Simulation summary

bilayer of MoSiGeN4 (N-Ge-N-Mo-N-Si-N from the bottom) on MoSi2N4 in AbBcBbA AbBcBbA stacking, anion positions in capital letters, lowest plane first, strained to remove the lattice mismatch; HSE06-D3(BJ) on r2SCAN+rVV10 geometries (remark: not checked against measurements); ΔV (top vacuum − bottom vacuum) 585.5 mV